First-principles data

Q: What does HSE06 (partly with r²SCAN force constants) + T-matrix and Boltzmann transport give for substitutional Cd on the Si site in 4H-carborundum (P63mc, #186) (4H structure, defects on Si(h) at 1 × 10²⁰ cm⁻³, charge +1, 3 unpaired spins, phonon scattering by carriers excluded, 300 K, BTE-RTA) (remark: the same calculation in r2SCAN missed its lab check on dopants that give free carriers; the defect's scattering is probably a little low; leaves out scattering by the defect's spin or reorientation; from a small supercell, whose images affect the defect strongly)?
A: The phonon frequency at 50% thermal conductivity accumulation is 2.7 THz and the phonon mean free path Λ corresponding to a normalized cumulative thermal conductivity of 50% is 260 nm.

Q: What does transition-state theory on r²SCAN+rVV10 give for the reaction Co(CO)3(NO) → Co(CO)2(NO)* + CO (neutral ligand's displacement) on hydroxylated monoclinic HfO2(-111), with 2.3 terminal OH and 2.3 bridging OH per nm² (1.31 nm² cell) (remark: not checked against measurements; a higher saddle may lie on the way; a more strongly bound state lies off this path; the products lie above the transition state)?
A: The log k (base 10, s⁻¹) referenced to the adsorbed state, T = 100 °C is -0.1, the log k (base 10, s⁻¹) referenced to the adsorbed state, T = 200 °C is 2.7, the log k (base 10, s⁻¹) referenced to the adsorbed state, T = 300 °C is 4.6 and the log k (base 10, s⁻¹) referenced to the adsorbed state, T = 400 °C is 5.9.